Computed values

Calculations on NH₃* + I* → NH₂* + HI* on the Si-terminated (10-11) surface of hexagonal MoSi₂ with optB88-vdW//rev-vdW-DF2 (remark: not checked against measurements; the surface itself rearranges) yield an energy of reaction with all species adsorbed separately of 0.87 eV.
With LDA, we obtain for w-Al₀.₆₇Sc₀.₃₃N:Ga with Ga at 33.3% of cation sites (zero stress, one Sc₁₆Al₁₆Ga₁₆N₄₈ special quasirandom structure (SQS)) (remark: the same calculation in r2SCAN+rVV10 missed its lab check) an ε∞ perpendicular to c of 5.74 and an optical dielectric constant along the c-axis of 5.98.
With r2SCAN+rVV10, we obtain for one Cu atom on free-standing pristine monolayer 1H-MoSe2 (where it lands) (remark: this method missed its lab check) a distance from the sheet's mid-plane of 2.87 Å.
With rev-vdW-DF2//r2SCAN+rVV10, we obtain for the reaction [C4H9S]* + MoO2Cl2 → Cl* + [C4H9S]MoO2Cl at a full inhibitor layer of butanethiol (bound by BuSH → C4H9S* + ½ H2; 5.4 per nm²) on bare Pt(111) (1.67 nm² cell) (remark: not checked against measurements) a reaction energy from the separated reactants to the separated products of 1.01 eV.
Calculations on Si-terminated HfSi(210) (lattice constants b < c < a) with adsorbed SiClI₃ with rev-vdW-DF2 (remark: this method missed its lab check; an adsorbate has partly split; a pose with a barely broken bond is lower; some starts fell apart, so it may be short-lived) yield a chemisorption or physisorption energy (negative if bound) of -3.07 eV and a formation energy relative to HCl(g), SiH₄(g), HI(g) and H₂(g) of -5.83 eV.
With HSE06, we obtain for Vac_{Ge}-Vac_{Ge} in Ge (at the measured lattice, charge -3, spin 1/2, about C1 symmetry, nucleus: Ge with 3 Ge at 2.48 to 2.50 Å, 3.34 Å from the atom with the most spin) (remark: probably depends on the cell's size; sensitive to the k-mesh) an atomic spin population (Voronoi partitioning) of 0.105 electrons, a Ns↑ − Ns↓ in the atom's PAW sphere of 0.024 electrons, a p-projected spin magnetization within the atom's PAW sphere of 0.038 electrons and an integrated d spin density inside the atomic PAW sphere of 0.001 electrons.
With RPBE//rev-vdW-DF2, we obtain for the dissociation of adsorbed CH₃C(C)CCH₃ into adsorbed CH₃C(C)CCH₂ and adsorbed H on the Ru/Si-terminated (110) surface of CsCl-type RuSi (remark: not checked against measurements) an energy of reaction with all species adsorbed separately of 0.55 eV.
With B2GP-PLYP-D3(BJ)//ωB97X-D3(BJ), we obtain for the gas-phase dissociative electron attachment e⁻ + Rh(hfac)(C2H4)2 → Rh(C2H4)2 + hfac⁻ (hfac: hexafluoroacetylacetonato) (remark: not checked against measurements) a minimum energy thermochemically required for the reaction at 0 K of 0.21 eV.
Calculations on an isolated system of one neutral barium atom and one neutral iridium atom (lowest-energy electronic solution found, vs. two non-interacting atoms) with scalar-relativistic Hartree-Fock (remark: not checked against measurements; lacks spin-orbit coupling, which matters here) yield an E_int at R = 2 Å of 2.458 eV and an E_int at R = 2.2 Å of 1.032 eV.
With RPBE//r2SCAN+rVV10, we obtain for the etch step (*O)3Si(OH) + HF(g) + NH3(g) → (*O)2SiF(OH) + *OH + NH3(g) (HF breaking the Si-O back bond, with NH3 as the proton's relay) on α-quartz SiO2(10-10) with 7.6 vicinal silanols per nm² (1.31 nm² cell) (remark: r2SCAN+rVV10 missed its lab check on barriers) a forward barrier from the adsorbed state of 2.10 eV, a relative TS energy (separated reactants = 0) of 1.32 eV and an activation energy of the reverse reaction starting from the adsorbed products of 0.32 eV.
Calculations on Sr-site-substituted SrTiO₃ in the perovskite structure (1 Ba per 4 f.u.) ((111)-oriented film under -2% biaxial strain, space group Pm) with DD-PBE0 on r2SCAN+rVV10 geometries (remark: not checked against measurements; for one orientation of the dopants) yield a calculated E_gap of 3.28 eV.
Calculations on cleavage of bromine from surface-bound WBr₂, with WBr and Br both staying adsorbed, on tetragonal WSi₂(112) terminated by silicon with RPBE//rev-vdW-DF2 yield a reaction barrier measured from the adsorbed reactant of 0.40 eV.
Calculations on the gas-phase dissociative ionization e⁻ + InMe3(SMe2) → InMe3⁺ + Me2S + 2 e⁻ with ωB97M-V//ωB97X-D3(BJ) (remark: not checked against measurements) yield a minimum energy thermochemically required for the reaction at 0 K of 8.61 eV.
With LAK ΔSCF on r2SCAN geometries, we obtain for a Ga atom (with a share of the trapped electrons; neighbours O at 1.82, 1.94 and 1.96 Å; nearest metal Zn at 2.42 Å; 1.76 Å from the defect) at an O vacancy (charge 0; the missing O was bonded to 1 In, 1 Ga and 2 Zn; nearest metals Ga at 1.8 Å, Zn at 1.9 Å, Zn at 2.4 Å, In at 2.5 Å and In at 3.4 Å) in In-Ga-Zn oxide (amorphous, 3:1:2 metal atomic ratio) (remark: not checked against measurements; a learned potential made the glass) an EB(Ga 2p) − ⟨EB(Ga 2p, defect-free film)⟩ of -0.58 eV.
Calculations on the first-order saddle point on the gas-phase potential energy surface for WCl₅ + C₆H₅OH → W(OC₆H₅)Cl₄ + HCl (doublet path; second reactant: a molecular model of a phenolic hydroxyl; surface modeled: an oxidised carbon mask, or a resist) with ωB97X-D3(BJ) yield an interatomic distance R(W-Cl) of the cleaving bond of 2.62 Å, a MBO(W–Cl) for the breaking bond of 0.48, an interatomic distance R(H-O) of the cleaving bond of 1.34 Å, a MBO(H–O) for the breaking bond of 0.27, a W-O distance (forming bond) of 1.99 Å and a Mayer's bond order for the nascent tungsten-oxygen bond of 0.74.
Calculations on Zr on Hf's site in free-standing monolayer 1T-HfSe2 with r2SCAN+rVV10 (remark: a lower bound, as the guest's own compounds aren't counted; not checked against measurements) yield a neutral defect formation energy under Hf-rich conditions, with μ_Zr referenced to hcp Zr of -0.08 eV and a neutral defect formation energy under Se-rich conditions, with μ_Zr referenced to hcp Zr of -4.48 eV.
Calculations on gaseous InBr3⁺ (doublet, cation of: indium tribromide) with ωB97X-D3(BJ) yield an In Hirshfeld charge of 0.73 e, a minimum Hirshfeld charge on a single Br atom of 0.01 e, a most positive bromine Hirshfeld atomic charge of 0.13 e, an unpaired spin population on indium from Hirshfeld analysis of 0.01, a lowest Hirshfeld spin population on a single Br atom of 0.00 and a highest bromine atomic spin population (Hirshfeld) of 0.50.
Calculations on the reaction C2H2(g) → C2H2* (addition to dangling bonds; one C atom bonds to each site) at neighbouring atoms of two dimers in one row (bare Si and bare Si) on clean silicon (001) surface with a 2×1 reconstruction (periodic surface cell, 2.36 nm²) with transition-state theory on HSE06-D3(BJ)//r2SCAN+rVV10 (remark: r2SCAN+rVV10 missed its lab check on barriers; a barrierless path may exist; a higher saddle may lie on the way; a state with two lone dangling bonds may have a lower, spin-polarized form; other bonds change too; the saddle may be that of another motion) yield a log10 of the gas-surface reaction rate in s⁻¹ per free site at a reactant gas pressure of 1 Torr and 800 °C of 4.6, a log10 of the gas-surface reaction rate in s⁻¹ per free site at a reactant gas pressure of 1 Torr and 1000 °C of 4.4, a log10(k/s⁻¹) from the start of the reaction path at 400 °C of 8.0, a log10(k/s⁻¹) from the start of the reaction path at 600 °C of 9.3, a log10(k/s⁻¹) from the start of the reaction path at 800 °C of 10.2 and a log10(k/s⁻¹) from the start of the reaction path at 1000 °C of 10.8.
Calculations on interstitial F at the Σ3 (111)[1-10] symmetric tilt grain boundary in CsCl-type RuAl (6.49 solute atoms per nm²) with LAK + Landauer transport (remark: the same calculation in r2SCAN missed its lab check on pure metals' clean boundaries; the functionals differ widely on the added resistance; may not be converged) yield an additional specific resistance due to the solute of 0.37 fΩ m², an area-normalized resistance of 1.90 fΩ m², a mean reflection coefficient for electrons of 72.5 % and a conductance per area from the Landauer formula of 0.3819 ×10¹⁵ S/m².
With PBEsol, we obtain for ZrO₂:Ti (Pca2₁, Ti on 12.5% of cation sites) (zero stress, single Zr₂₈Ti₄O₆₄ SQS, single domain, axis 1 ∥ long axis, axis 3 ∥ P (fluorite reference)) (remark: not checked against measurements; uncertain, as one strain is very soft) a piezoelectric charge coefficient (d33) of -4.5 pm/V, a piezoelectric charge coefficient (d31) of -12.9 pm/V, a piezoelectric charge coefficient (d32) of -4.0 pm/V, a piezoelectric charge coefficient (d15) of -8.6 pm/V and a piezoelectric charge coefficient (d24) of 9.2 pm/V.
With RPBE, we obtain for Mo(110)-supported Sb5 cluster (minimum-energy configuration found, non-reacted with the surface) (remark: the same calculation in r2SCAN+rVV10 missed its lab check; a much lower form may have been missed; a larger cell may hold a lower, longer shape) a binding energy per atom relative to isolated adatoms (positive = bound) of -0.20 eV, a detachment energy of one atom to an isolated adatom of -0.08 eV, a cluster binding energy per atom with respect to atoms in vacuum (> 0 if bound) of 3.93 eV and a dissociation energy into adsorbed 3-atom and 2-atom clusters of -0.32 eV.
With transition-state theory on r2SCAN+rVV10, we obtain for the reaction N-H* + MoO2Cl2 → N-MoO2Cl* + HCl at a full inhibitor layer of CF3C2H4SH (bound by CF3C2H4SH + NH2* → C3H4SF3* + NH3; 3.4 per nm²), less one molecule per cell, on a-Si₃N₄ with 4.3 NH₂/nm² and 4.3 NH/nm² (in-plane cell area 1.16 nm², pressure of the gas 10 Pa) (remark: not checked against measurements; a lower path may exist; its edge-sharing tetrahedra may be unusually reactive; one patch of a glass that a learned potential made; the reference layer relaxed to a lower form; the slab has a lower form; with estimated vibrations) an Arrhenius activation energy of the surface reaction starting from the adsorbed state at 400 °C of 1.04 eV, a lg(A/s⁻¹) for the forward reaction of the adsorbed reactant, T = 400 °C of 13.2, a common logarithm of the forward reaction rate coefficient (per second, from the adsorbed state) at 400 °C of 5.4, a log10 kr (reverse reaction, kr in s⁻¹) at 400 °C of 11.4 and a log10 of the reaction probability at 400 °C of -6.5.
With LAK on r2SCAN geometries, we obtain for an O atom (bonded to 1 Ga and 2 Zn; 2.81 Å from the defect) at an O vacancy holding two H (charge +2; as one H on metal and a hydroxyl; the missing O was bonded to 3 Ga; nearest metals Ga at 1.6 Å, Ga at 2.1 Å, Ga at 2.7 Å, Ga at 2.9 Å and In at 3.4 Å) in amorphous InGaZnO4 (cooled at 3 K/ps) (remark: such values missed their lab check; a learned potential made the glass; includes a lasting rearrangement of the glass) a ¹⁷O quadrupole coupling constant (C_Q) of 2.77 MHz.
With r2SCAN, we obtain for an O atom (bonded to 2 In and 1 Zn; 2.04 Å from the defect) at an O vacancy holding two H (charge +2; as one H on metal and a hydroxyl; the missing O was bonded to 4 In; nearest metals In at 2.1 Å, In at 2.2 Å, In at 2.7 Å, In at 3.1 Å and In at 3.5 Å) in amorphous In-Zn oxide (In:Zn = 2:1) (remark: not checked against measurements; a learned potential made the glass; without the cell's charged background, about 0.2 eV higher per unit of positive charge; with the core hole its sign may differ) an initial-state O 1s binding energy relative to the average for oxygen in the defect-free film of 0.03 eV and an initial-state O 1s core-level binding energy shift relative to the same atom in the defect-free structure of 0.49 eV.